DFT results

gas-phase dissociative electron attachment e⁻ + SiH3CH2SiH2Me → SiH3CHSiH2CH3⁻ + H, parent molecule: 1,3-disilabutane
functional: PBE0-D3(BJ)//ωB97X-D3(BJ)
remark: not checked against measurements
Eth (thermochemical, 0 K): 2.38 eV

the gas-phase dissociative electron attachment e⁻ + H2SO4 → HOSO3⁻ + H, parent molecule: sulfuric acid
functional: B2GP-PLYP-D3(BJ)//ωB97X-D3(BJ)
remark: not checked against measurements
Eth (thermochemical, 0 K): -0.18 eV

the gas-phase dissociative ionization e⁻ + CFBr2I → CFBr2 + I⁺ + 2 e⁻
functional: B2GP-PLYP-D3(BJ)//ωB97X-D3(BJ)
remark: this method's mean absolute error is over its lab check's limit
Eth (thermochemical, 0 K): 12.12 eV

gas-phase dissociative ionization e⁻ + AcOEt → OEt⁺ (rearranged) + CH3CO + 2 e⁻, parent molecule: ethyl acetate
functional: B2GP-PLYP-D3(BJ)//ωB97X-D3(BJ)
remark: this method's mean absolute error is over its lab check's limit
Eth (thermochemical, 0 K): 10.44 eV

NH₂⁻ + P(NH₂)₂ fragmentation channel in DEA to gaseous P(NH₂)₃
functional: PBE0-D3(BJ)//ωB97X-D3(BJ)
remark: not checked against measurements
Eth (thermochemical, 0 K): 2.84 eV

gas-phase dissociative ionization e⁻ + MeCp → C6H6 (SMILES CC1=CC=C[C]1) + H⁺ + 2 e⁻, parent molecule: methylcyclopentadienyl radical
functional: ωB97M-V//ωB97X-D3(BJ)
remark: not checked against measurements
Eth (thermochemical, 0 K): 18.34 eV

gas-phase ion-pair formation e⁻ + SnCl2(NMe2) → SnCl(NMe2)⁺ + Cl⁻ + e⁻
functional: B2GP-PLYP-D3(BJ)//ωB97X-D3(BJ)
remark: not checked against measurements; a structure keeps a stray imaginary mode
Eth (thermochemical, 0 K): 6.49 eV

GaH(NiPr₂) + H⁻ channel of DEA to gaseous GaH₂(NiPr₂)
functional: r2SCAN-D4//ωB97X-D3(BJ)
remark: not checked against measurements
Eth (thermochemical, 0 K): 2.66 eV

the gas-phase ion-pair formation e⁻ + TaO(OMe)3 → TaO(OMe)2⁺ + OCH3⁻ + e⁻
functional: r2SCAN-D4//ωB97X-D3(BJ)
remark: not checked against measurements
Eth (thermochemical, 0 K): 10.61 eV

the gas-phase dissociative electron attachment e⁻ + iPrOH → OiPr⁻ + H, parent molecule: isopropanol
functional: PBE0-D3(BJ)//ωB97X-D3(BJ)
remark: not checked against measurements
Eth (thermochemical, 0 K): 2.64 eV

gas-phase dissociative ionization e⁻ + MoOCl(OEt) → MoCl(OEt) + O⁺ + 2 e⁻
functional: PBE0-D3(BJ)//ωB97X-D3(BJ)
remark: not checked against measurements
Eth (thermochemical, 0 K): 20.34 eV

the gas-phase dissociative ionization e⁻ + SnClBr2 → SnClBr + Br⁺ + 2 e⁻
functional: ωB97M-V//ωB97X-D3(BJ)
remark: not checked against measurements
Eth (thermochemical, 0 K): 13.03 eV

the gas-phase ion-pair formation e⁻ + AlCl(SMe) → Al(SMe)⁺ + Cl⁻ + e⁻
functional: PBE0-D3(BJ)//ωB97X-D3(BJ)
remark: not checked against measurements
Eth (thermochemical, 0 K): 8.03 eV

AlI₂ + I⁻ channel of DEA to gaseous AlI₃
functional: PBE0-D3(BJ)//ωB97X-D3(BJ)
remark: not checked against measurements
Eth (thermochemical, 0 K): 0.31 eV

gas-phase dissociative electron attachment e⁻ + SMe → H2CS⁻ + H, parent molecule: methanethiyl radical
functional: PBE0-D3(BJ)//ωB97X-D3(BJ)
remark: not checked against measurements
Eth (thermochemical, 0 K): 1.67 eV

reaction GaOCl(g) + e⁻ → GaO⁺(g) + Cl⁻(g) + e⁻
functional: ωB97M-V//ωB97X-D3(BJ)
remark: not checked against measurements; unsure, as CCSD(T) disagrees
Eth (thermochemical, 0 K): 9.83 eV

neutral loss of CH on electron ionization of gaseous C₄H₂ (products: CHCC⁺ + CH + 2 e⁻), parent molecule: butadiyne
functional: r2SCAN-D4//ωB97X-D3(BJ)
Eth (thermochemical, 0 K): 18.19 eV

gas-phase DEA channel Ag(allyl) + e⁻ → allyl⁻ + Ag
functional: B2GP-PLYP-D3(BJ)//ωB97X-D3(BJ)
remark: not checked against measurements
Eth (thermochemical, 0 K): 0.83 eV

gas-phase dissociative ionization e⁻ + W(NtBu)2(NMe2) → W(NtBu)(NMe2) + NtBu⁺ (rearranged) + 2 e⁻
functional: B2GP-PLYP-D3(BJ)//ωB97X-D3(BJ)
remark: not checked against measurements; a ground state's spin is unsure
Eth (thermochemical, 0 K): 12.22 eV

LaF + F⁻ channel of DEA to gaseous LaF₂
functional: B2GP-PLYP-D3(BJ)//ωB97X-D3(BJ)
remark: not checked against measurements
Eth (thermochemical, 0 K): 3.24 eV

gas-phase dissociative electron attachment e⁻ + SiHMe → SiH + CH3⁻
functional: B2GP-PLYP-D3(BJ)//ωB97X-D3(BJ)
remark: not checked against measurements
Eth (thermochemical, 0 K): 3.08 eV

the gas-phase dissociative electron attachment e⁻ + Ru(acac)3 → Ru(acac)2⁻ + acac, acac: acetylacetonato
functional: ωB97M-V//ωB97X-D3(BJ)
remark: not checked against measurements
Eth (thermochemical, 0 K): 2.22 eV

SnHBr + Br⁻ channel of DEA to gaseous SnHBr₂
functional: CCSD(T)//ωB97X-D3(BJ)
remark: not checked against measurements
Eth (thermochemical, 0 K): -1.40 eV

gas-phase dissociative electron attachment e⁻ + GaCl2(NMe2) → GaCl2 + NMe2⁻
functional: r2SCAN-D4//ωB97X-D3(BJ)
remark: not checked against measurements
Eth (thermochemical, 0 K): 2.50 eV

gas-phase ion-pair formation e⁻ + InCl(OMe) → In(OMe)⁺ + Cl⁻ + e⁻
functional: CCSD(T)//ωB97X-D3(BJ)
remark: not checked against measurements
Eth (thermochemical, 0 K): 6.78 eV

electron-attachment-induced fragmentation of vapor-phase IF₆ into IF₅⁻ and neutral F
functional: B2GP-PLYP-D3(BJ)//ωB97X-D3(BJ)
remark: not checked against measurements
Eth (thermochemical, 0 K): -1.58 eV

gas-phase dissociative ionization e⁻ + SiH3(NHMe) → SiH3 + NHMe⁺ (rearranged) + 2 e⁻
functional: CCSD(T)//ωB97X-D3(BJ)
remark: not checked against measurements
Eth (thermochemical, 0 K): 10.03 eV

CN + O⁻ channel of DEA to gaseous NCO, parent molecule: the neutral radical of the isocyanato ligand
functional: B2GP-PLYP-D3(BJ)//ωB97X-D3(BJ)
remark: not checked against measurements
Eth (thermochemical, 0 K): 4.53 eV

gas-phase dissociative electron attachment e⁻ + nBuNH2 → CH3CH2CH2CHNH2⁻ + H, parent molecule: butylamine
functional: PBE0-D3(BJ)//ωB97X-D3(BJ)
remark: not checked against measurements
Eth (thermochemical, 0 K): 4.17 eV

the gas-phase ion-pair formation e⁻ + MoO2Cl2(SMe2) → MoO2Cl2⁻ + Me2S⁺ + e⁻
functional: ωB97M-V//ωB97X-D3(BJ)
remark: not checked against measurements
Eth (thermochemical, 0 K): 6.33 eV

gas-phase dissociative electron attachment e⁻ + CF2=CFCH=CH2 → CH2CHCCF2⁻ + F, parent molecule: 1,1,2-trifluoro-1,3-butadiene
functional: r2SCAN-D4//ωB97X-D3(BJ)
remark: not checked against measurements
Eth (thermochemical, 0 K): 3.12 eV

gas-phase dissociative electron attachment e⁻ + SeH(OMe) → SeH⁻ + OCH3
functional: B2GP-PLYP-D3(BJ)//ωB97X-D3(BJ)
remark: not checked against measurements
Eth (thermochemical, 0 K): 0.05 eV